First-principles data

formula	space group	system	method	remark	result
amorphous indium gallium oxide with an atomic In:Ga ratio of 1:5	-	O atom (bonded to 1 In and 2 Ga; 2.83 Å from the defect) at interstitial H (charge -1; as H on metal; nearest metals Ga at 1.5 Å, Ga at 2.7 Å, Ga at 2.9 Å, In at 3.2 Å and Ga at 3.3 Å)	r²SCAN	not checked against measurements; a learned potential made the glass; usually not the lowest form at this charge; includes a lasting rearrangement of the glass; without the cell's charged background, about 0.2 eV higher per unit of positive charge; with the core hole its sign may differ	initial-state O 1s binding-energy shift (relative to its element's mean in the defect-free film) -0.05 eV; initial-state O 1s binding-energy shift (relative to the same atom without the defect) 0.03 eV
gaseous SbCl3(NHMe2)	-	name: trichloro(dimethylamine)antimony	G0W0@ωB97X-D3(BJ)//ωB97X-D3(BJ)	-	binding energy of occupied level 1 (counted from the highest, with levels of like energy grouped) 9.5 eV
the gas-phase addition Mo((CH3)3CN)2(N(CH3)2)2 + N2H4 → Mo((CH3)3CNH)((CH3)3CN)(N(CH3)2)2(NH2NH)	-	-	r2SCAN-D4//ωB97X-D3(BJ)	not checked against measurements	activation enthalpy at 298 K (from separated reactants, singlet path) 77.9 kJ/mol
monoclinic ZrO2(-111) hydroxylated to 4.5 bridging OH/nm²	-	reaction O-H* + Ti(OiPr)4 → O-Ti(OiPr)3* + iPrOH (first ligand exchange), lateral cell size 1.33 nm²	r2SCAN+rVV10	includes a rearrangement of the surface	zero-point correction to the adsorption energy before reaction -0.01 eV
gas-phase dissociative ionization e⁻ + S(NEtMe)2 → S(NEtMe) + NEtMe⁺ (rearranged) + 2 e⁻	-	-	B2GP-PLYP-D3(BJ)//ωB97X-D3(BJ)	not checked against measurements	thermochemical threshold energy at 0 K 7.12 eV
amorphous gallium zinc oxide with an atomic Ga:Zn ratio of 1:5	-	Zn atom (bonded to 3 O; to 4 O without the defect; 3.60 Å from the defect) at an O vacancy (charge +2; the missing O was bonded to 1 Ga and 3 Zn; nearest metals Zn at 2.0 Å, Zn at 2.4 Å, Zn at 2.6 Å, Ga at 2.6 Å and Zn at 3.0 Å)	LAK on r2SCAN geometries	such values missed their lab check; a learned potential made the glass	quadrupole coupling C_Q of ⁶⁷Zn 49.4 MHz
Co	P6_3/mmc	decohesion at a (0001) layer of bismuth atoms substituting for cobalt, 4.78 Bi atoms/nm² (1 per 4 primitive in-plane cells), charge-neutral supercell, cleavage plane between atomic layers 1.98 Å apart, Bi in the crystal prior to cleavage	PBEsol	-	Bader charge of Bi 0.32 e; shortest Bi-Co distance 2.457 Å; magnetic moment of Bi 0.06 μB; expansion normal to the sheet 0.32 Å
TaN(0001) (θ phase), NH-terminated with every next-layer N site filled by NH	-	reaction N-Ta(NMe2)4* + N → N-Ta(NMe2)3(NMeCH2)* + NH (hydrogen abstraction by a radical; following N-H* + Ta(NMe2)5 → N-Ta(NMe2)4* + HNMe2; the grafted Ta is bonded to one N of the surface), lateral cell area of 0.89 nm²	r2SCAN+rVV10	not checked against measurements; its electronic state is in doubt	adsorption energy before reaction (negative if bound) -0.25 eV; reaction energy (from the separated reactants to the separated products) 0.15 eV; reaction energy (from the separated reactants to the adsorbed products, before desorption) -0.71 eV; desorption energy of the gaseous product 0.86 eV
hydroxylated alpha-Al2O3 (0001) carrying 15.3 × 10¹⁴ bridging OH/cm²	-	gain peak (mostly the O-H stretch of hydrogen-bonded OH bonded to two Al and Hf; the higher in wavenumber of 2 such) in the infrared difference spectrum (after less before, reacting groups only, field normal to the surface, 20 cm-1 line width) of the step O-H* + HfBr4 → O-HfBr3* + HBr, A_cell = 1.4 nm²	r2SCAN+rVV10	such values missed their lab check in r2SCAN+rVV10; the product may have lower forms	harmonic wavenumber 3389 cm-1
reaction of the Cl⁻ anion with TaO(OH)2–OTaO(OH)2 (model compound for Ta2O5) that cleaves the Ta–O linkage in water	-	3 additional explicit water molecules, 1 M etchant, alternative to the lowest pathway found, incoming group binds to the metal first	PBE0-D3(BJ)/SMD//B3LYP-D4	this method missed its lab check; the metal has fewer neighbors than in many solids, so may react far more easily than its film; the metal may hold too few waters; ωB97M-V's barriers on metals are below measured ones; forms with a further bridge, which can be much lower, were left out	Gibbs energy barrier at 25 °C (largest rise from the reactants or any minimum reached first) 60.7 kJ/mol
SnCl3 + GeH3Cl abstraction channel of the gas-phase SnCl4 + GeH3 reaction	-	-	CCSD(T)//ωB97X-D3(BJ)	-	reaction enthalpy at 298 K -51.6 kJ/mol
HF-treated TiO2 anatase (001) (bare before treatment, 7.0 HF/nm² adsorbed)	-	A = 1.28 nm² per surface cell	r2SCAN+rVV10	a rebuilt layer, which a real surface needn't reach; the starting surface has a lower form	mean Bader charge before the modification (surface Ti bonded to 1 F of the added atoms) 2.29 e; mean Bader charge after the modification (surface Ti bonded to 1 F of the added atoms) 2.38 e; mean length of the intact back bonds to O before the modification (surface Ti bonded to 1 F of the added atoms) 1.961 Å; mean length of the intact back bonds to O after the modification (surface Ti bonded to 1 F of the added atoms) 1.921 Å